Computed values

* α-cristobalite SiO2(101) with a single-silanol density of 4.9 nm⁻², reaction O-H* + AlBr3 → O-AlBr2* + HBr (first ligand exchange), simulation cell of area 1.63 nm²: transition-state theory on HSE06-D3(BJ)//r2SCAN+rVV10 (remark: r2SCAN+rVV10 missed its lab check on barriers; a lower path may exist) log10 k for the surface reaction of the adsorbed reactant (k in s⁻¹, 100 °C) 3.4, log10 k for the surface reaction of the adsorbed reactant (k in s⁻¹, 200 °C) 5.2, log10 k for the surface reaction of the adsorbed reactant (k in s⁻¹, 300 °C) 6.4, log10 k for the surface reaction of the adsorbed reactant (k in s⁻¹, 400 °C) 7.2